the aqueous cleavage of the Si-O bond of Si(OH)3-OSiH3 (a cluster model of SiO2) by water (helped by acetic acid) (3 further explicit waters, etchant at 1 mol/L, an alternative to the lowest path found, associative path) was studied in PBE0-D3(BJ)/SMD//B3LYP-D4 (remark: this method missed its lab check), where its activation free energy at 25 °C (largest rise from the reactants or any earlier minimum) equals 76.8 kJ/mol.
Within ωB97M-V/SMD//B3LYP-D4, the oxidation by H₂O₂(aq) combined with F⁻ of the silicon-germanium bond in the SiH₂(GeH₃)-GeH₃ cluster used to model SiGe (microsolvated by 3 additional waters, 1 M etchant with its components preassociated, oxidation via a stepwise route) (remark: this method missed its lab check; ωB97M-V's barriers for Ge and SiGe are far above those from measured etch rates) is found to have an activation free energy at 25 °C (largest rise from the reactants or any earlier minimum) of 107.4 kJ/mol and a log10 of the Eyring rate constant per bond (s⁻¹) at 25 °C and 1 M preassociated etchant of -6.0.
Within r2SCAN-D4/SMD//B3LYP-D4, the aqueous cleavage of the Si-C bond of SiF3-CH3 (a cluster model of a low-k organosilicate) by F⁻ (2 further explicit waters, etchant at 1 mol/L, associative path) (remark: this method missed its lab check) is found to have an activation free energy at 25 °C (largest rise from the reactants or any earlier minimum) of 115.6 kJ/mol and a log10 of the Eyring rate constant per bond (s⁻¹) at 25 °C and 1 M etchant of -7.5.
the aqueous cleavage of the Si-O bond of Si(OH)-O at a corner of the prism Si6O9, on the edge between its two triangles, whose other corners bear H (a cluster model of SiO2) by acid hydrolysis with H3O⁺ (with 3 extra explicit water molecules and 1 M etchant, via an associative route other than the lowest route identified) was studied in r2SCAN-D4/SMD//B3LYP-D4 (remark: this method missed its lab check; probably too high, as the hydronium must stay beside the bond), where its activation free energy at 25 °C (largest rise from the reactants or any earlier minimum) equals 102.7 kJ/mol.
splitting of Si(CH₃)₂(OH)–OSi(OH)₃ (a cluster mimicking low-k organosilica) at the Si–O bond by HF and H₃O⁺ acting together in water (3 more waters included explicitly, 1 mol dm⁻³ etchant with its components already associated, proceeds directly with no adduct) was studied in LC-ωPBE-D3(BJ)/SMD//B3LYP-D4 (remark: this method missed its lab check; a lower path may exist), where its activation free energy at 25 °C (largest rise from the reactants or any earlier minimum) equals 81.2 kJ/mol and its log10 of the Eyring rate constant per bond (s⁻¹) at 25 °C and 1 M preassociated etchant equals -1.4.
Within PBE0-D3(BJ)/SMD//B3LYP-D4, Si–H bond cleavage in the silicon cluster model Si(SiH₃)(OH)₂-H by HF₂⁻ in aqueous solution (3 extra explicit H2O, [etchant] = 1 M, associative pathway) (remark: this method missed its lab check) is found to have an activation free energy at 25 °C (largest rise from the reactants or any earlier minimum) of 50.0 kJ/mol and a log10 of the Eyring rate constant per bond (s⁻¹) at 25 °C and 1 M etchant of 4.0.
Within PBE0-D3(BJ)/SMD//B3LYP-D4, the cleavage of the Si–C bond in Si(CH₂SiH₃)₂(OH)-CH₂SiH₃ (model cluster for SiC or SiCO) by aqueous HF₂⁻ (3 further explicit waters, etchant at 1 mol/L, an alternative to the lowest path found, dissociative path) (remark: this method missed its lab check; rough, as a constrained structure stands in for a saddle) is found to have an activation free energy at 25 °C (largest rise from the reactants or any earlier minimum) of 167.2 kJ/mol.
Within PBE0-D3(BJ)/SMD//B3LYP-D4, the aqueous cleavage of the Si-Cl bond of Si(SiH3)3-Cl (a cluster model of silicon after a halogen's etch) by HO2⁻ (keeping its O-O bond) (3 extra explicit H2O, [etchant] = 1 M, associative pathway) (remark: this method missed its lab check; rough, as its top isn't a saddle) is found to have an activation free energy at 25 °C (largest rise from the reactants or any earlier minimum) of 40.4 kJ/mol and a log10 of the Eyring rate constant per bond (s⁻¹) at 25 °C and 1 M etchant of 5.7.
Within ωB97M-V/SMD//B3LYP-D4, the aqueous oxidation of the Si-Si bond of SiF3-SiH3 (a cluster model of silicon) by H2O2 (3 further explicit waters, etchant at 1 mol/L, multistep oxidation) (remark: this method missed its lab check) is found to have an activation free energy at 25 °C (largest rise from the reactants or any earlier minimum) of 63.0 kJ/mol, a log10 of the Eyring rate constant per bond (s⁻¹) at 25 °C and 1 M etchant of 1.8 and a log_10 of the per-bond second-order Eyring rate constant (M⁻¹ s⁻¹) at 25 °C in the dilute limit of 1.8.
Within ωB97M-V/C-PCM//B3LYP-D4, the aqueous oxidation of the Si-Si bond of Si(OH)-Si across the dimer of a nine-atom cage cut from Si(100) and capped with H (a cluster model of silicon) by HO2⁻ (3 further explicit waters, etchant at 1 mol/L, multistep oxidation) (remark: this method missed its lab check) is found to have an activation free energy at 25 °C (largest rise from the reactants or any earlier minimum) of 34.5 kJ/mol and a log10 of the Eyring rate constant per bond (s⁻¹) at 25 °C and 1 M etchant of 6.8.
Within ωB97M-V/SMD//B3LYP-D4, the aqueous cleavage of the B-N bond of B(NH2)(OH)-NHB(NH2)2 (a cluster model of boron nitride) by acid hydrolysis with H3O⁺ (3 extra explicit H2O, [etchant] = 1 M, associative pathway) (remark: this method missed its lab check; probably overstates the barrier, as another protonated group would leave first) is found to have an activation free energy at 25 °C (largest rise from the reactants or any earlier minimum) of 45.8 kJ/mol and a log10 of the Eyring rate constant per bond (s⁻¹) at 25 °C and 1 M etchant of 4.8.
the aqueous cleavage of the Si-Si bond of Si(SiH3)F2-SiH3 (a cluster model of silicon) by HCl (3 further explicit waters, etchant at 1 mol/L, its parts already together, an alternative to the lowest path found, associative path) was studied in PBE0-D3(BJ)/SMD//B3LYP-D4 (remark: this method missed its lab check; rough, as a constrained structure stands in for a saddle), where its activation free energy at 25 °C (largest rise from the reactants or any earlier minimum) equals 124.8 kJ/mol.